amorphous Al2O3 on bixbyite In2O3(001), Al atom (bonded to 4 O at 1.76 to 1.85 Å; 4.3 Å into the amorphous Al2O3 from the interface) in a stack / r2SCAN ΔSCF on HSE06 geometries (remark: atoms' shifts narrowly missed their lab check; one small model of the interface; the frozen core made Al's shifts 12% off in test molecules) / Al 2p core-electron binding energy shift (ΔCEBE), with the a-Al<sub>2</sub>O<sub>3</sub> interior average set to zero: 0.38 eV
gas-phase dissociative ionization e⁻ + Se(OH)(OMe) → Se(OH) + OCH3⁺ (rearranged) + 2 e⁻ / ωB97M-V//ωB97X-D3(BJ) (remark: not checked against measurements) / E<sub>th</sub> (thermochemical, 0 K): 9.53 eV
BBB adsorbed on Si-terminated IrSi(011) (axes b < a < c) / rev-vdW-DF2 / minimum adsorbate–surface B–Si distance: 2.02 Å / minimum adsorbate–surface B–Ir distance: 2.10 Å / longest boron-boron bond length in the adsorbate: 1.68 Å
Si substituting for Al at the Σ11 (113)[1-10] symmetric tilt grain boundary in L12 Al3Sc, areal solute density 0.9 atoms/nm² / LAK + Landauer transport (remark: the same calculation in r2SCAN missed its lab check on pure metals' clean boundaries; may not be converged) / solute-induced increase in specific grain boundary resistance: -0.020 fΩ m² / areal resistance: 1.76 fΩ m² / electron reflection coefficient R (mean): 50.1 % / ballistic Landauer conductance per unit area: 0.2848 ×10¹⁵ S/m²
the gas-phase dissociation Zr(OMe)3⁺ → Zr(OMe)2⁺ + OCH3 / ωB97M-V//ωB97X-D3(BJ) (remark: not checked against measurements) / 0 K dissociation energy: 4.99 eV
Pd<sub>3</sub>Ga<sub>7</sub> in Im-3m, no. 229, cell and coordinates from the r²SCAN meta-GGA / r2SCAN meta-GGA / average carrier speed at the Fermi level: 9.72 ×10⁵ m/s
rutile TiO<sub>2</sub>, strontium replacing titanium (Sr<sub>Ti</sub>) / HSE06 hybrid DFT (remark: the host's gap is unsure) / (−/0) CTL above the VBM: 0.25 eV / (−/0) CTL below the CBM: 3.16 eV / (2−/−) CTL above the VBM: 0.51 eV / (2−/−) CTL below the CBM: 2.90 eV
Cu(111) with adsorbed cyclo-C(O)CH<sub>2</sub>CHCHCHCHCH<sub>2</sub>CH / RPBE//rev-vdW-DF2 (remark: the same calculation in rev-vdW-DF2 missed its lab check) / ΔE<sub>f</sub> (vs. H<sub>2</sub>O(g), CH<sub>4</sub>(g), H<sub>2</sub>(g)): 12.33 eV
3C-SiC in F-43m, Ta on C's site, charge +1, Ta relaxed off the site, no free-carrier scattering / r2SCAN + T-matrix and Boltzmann transport (remark: this method missed its lab check on dopants that give free carriers; the defect's scattering is probably a little low; may not be converged in the phonon mesh; rough, as it's largely extrapolated to long waves) / lattice thermal conductivity at room temperature for a defect concentration of 1 × 10²¹ cm⁻³: 36.9 W/(m·K)
monoclinic Ga<sub>2</sub>O<sub>3</sub>, complex formed by a native oxygen interstitial and silicon replacing gallium (O<sub>i</sub>–Si<sub>Ga</sub>), charge 0, spin 1/2, on the Ga site with 4 O at a mean 1.84 Å, about C1 symmetry, nucleus: O with 1 Si at 1.70 Å, part of the defect and with the most spin / r2SCAN on HSE06 geometries (remark: this charge is never the stable one) / ¹⁷O quadrupolar coupling constant C<sub>Q</sub>: -8.36 MHz / Voronoi spin population of the atom: 0.627 electrons
fluorine interstitial (F_i) in low-density amorphous InGaZnO<sub>4</sub>, density 5.24 g/cc, fluoride site at q = -1, bond lengths F–Zn 1.94 Å and F–Ga 2.02 Å, E<sub>F</sub> at the CBM, referenced to ½F<sub>2</sub> / HISS (remark: a learned potential made the glass; not checked against measurements; one site in one model; includes a lasting rearrangement of the glass) / defect formation energy, q = -1: -3.72 eV
amorphous Ga-Zn oxide (Ga:Zn = 5:1), O atom (bonded to 3 Ga; 3.39 Å from the defect) (the lower in coupling of 2 such) at an O vacancy (charge +2; the missing O was bonded to 2 Ga and 1 Zn; nearest metals Ga at 2.0 Å, Zn at 2.4 Å, Ga at 2.9 Å, Ga at 3.0 Å and Ga at 3.1 Å) / r2SCAN meta-GGA (remark: such values missed their lab check; a learned potential made the glass; includes a lasting rearrangement of the glass) / ¹⁷O quadrupolar coupling constant C_Q: 5.92 MHz / quadrupole asymmetry parameter η: 0.21